First-principles data

At the PBE0-D3(BJ)//ωB97X-D3(BJ) level, the gas-phase dissociative ionization e⁻ + Hf(EtCp)(NMe2) → Hf(NMe2)⁺ + EtCp + 2 e⁻ (remark: not checked against measurements) shows an E_th (thermochemical, 0 K) of 10.02 eV.
At the r2SCAN meta-GGA level, an H atom (neighbours Ga at 1.63 Å (which has 3 O), Zn at 1.77 Å (4 O); nearest O at 2.59 and 2.61 Å) at an O vacancy holding one H (charge +1; as H on metal; the missing O was bonded to 1 In, 1 Ga and 1 Zn; nearest metals Ga at 1.7 Å, Zn at 2.0 Å, In at 2.3 Å, Ga at 2.8 Å and Ga at 3.3 Å) in low-density amorphous structure of InGaZnO4 at 5.53 grams per cubic centimetre (remark: such values missed their lab check, which had only other elements; a learned potential made the glass; includes a lasting rearrangement of the glass) shows an electric quadrupole coupling constant C_Q of the ²H nucleus of 0.069 MHz and an EFG tensor asymmetry of 0.33.
At the DFT (PBEsol) level, Ga on In's site in zinc-blende InP in F-43m (neutral) shows a direction-independent on-site spring constant k of gallium of 8.5 eV/Å².
According to rev-vdW-DF2, the Si(CH3)2(OH)* fragmentation step giving Si(CH3)(OH)* + CH3* on an Mo(110) slab (remark: this method missed its lab check) has an activation energy from the adsorbed reactant of 0.52 eV.
According to RPBE on rescaled rev-vdW-DF2 geometries, I occupying a single Al vacancy 2.7 Å below the γ-TiAl(110) surface with Al termination (indices of the four-atom cell) (remark: the same calculation in rev-vdW-DF2 missed its lab check on pure metals) has a formation energy of substitutional I on the Al site relative to HI(g) − 1/2 H2(g) and Al(s) of 2.98 eV and a ΔE_seg (this site minus the equivalent site at 5.5 Å depth) of 0.01 eV.
According to RPBE + dilute-defect thermodynamics, the copper self-interstitial in Cu3Al in Pmmn (with the a axis shorter than b) (remark: not checked against measurements; a host atom left its site as it relaxed) has an E_f,eff (low T, stoichiometric composition) of 3.00 eV.
At the optB88-vdW//rev-vdW-DF2 level, the reaction Ir(CH2CHCCH2)* → Ir* + CH2CHCCH2* on Ir(211) (remark: this method puts whole depositions too far uphill) shows a ΔE_r (each adsorbed species calculated separately) of 0.02 eV.
At the scalar-relativistic MP2 level, an isolated pair of neutral Te atoms (lowest electronic state found, head-on collision, by centre-of-mass energy) (remark: not checked against measurements) shows a minimum approach distance at an energy of 1 eV of 2.049 Å, a minimum approach distance at an energy of 3 eV of 1.971 Å, a minimum approach distance at an energy of 10 eV of 1.806 Å, a minimum approach distance at an energy of 30 eV of 1.578 Å, a minimum approach distance at an energy of 100 eV of 1.276 Å and a minimum approach distance at an energy of 300 eV of 1.013 Å.
At the PBEsol on r2SCAN+rVV10 geometries level, anatase-phase TiO2 with 2 B substituted for Ti and 1 O atom removed in a cell of 12 formula units (lowest arrangement found, stress-free, space group P1, the ideal anatase cell's axes a ≤ b) (remark: not checked against measurements) shows an a-axis Born effective charge averaged over the O atoms of -2.87 e, a mean Born charge of oxygen in the b direction of -2.81 e and a mean Born effective charge Z*_cc of O of -2.56 e.
According to PBE0-D3(BJ), the gas-phase reaction SnCl3Br → SnCl2Br + Cl has a DH_298 (bond dissociation enthalpy) of 338.2 kJ/mol and a molar reaction entropy Δ_rS_m at 298 K and 1 bar of 147 J/(mol K).
At the DFT (PBEsol) level, vacancy-compensated Ca-doped Pca2₁ HfO2, Ca on 6.25% of cation sites and vacancies on 3.12% of O sites ((001) film at +2% biaxial strain, one quasi-random Hf30Ca2O62 cell, single domain, axis 1 the long one and 3 along the polarization as counted from fluorite) (remark: not checked against measurements) shows a stress-form piezoelectric constant (e33) of -1.75 C/m2, a stress-form piezoelectric constant (e31) of -2.53 C/m2, a stress-form piezoelectric constant (e32) of -1.77 C/m2, a stress-form piezoelectric constant (e15) of -0.56 C/m2 and a stress-form piezoelectric constant (e24) of 0.35 C/m2.
According to r2SCAN+rVV10, the 180° ferroelectric domain wall parallel to (010) in the polar orthorhombic (Pca2_1) phase of HfO2 (with the tetragonal pattern kept and the polar layers shifted by half a cell, at -2% biaxial strain across the polar axis) (remark: not checked against measurements) has a calculated energy gap (of a single domain, on the supercell's k-mesh) of 4.97 eV, a calculated energy gap (with the walls, on the supercell's k-mesh) of 4.90 eV, a valence band maximum relative to that of a single domain of 0.07 eV and a ΔE_c relative to a single domain of 0.00 eV.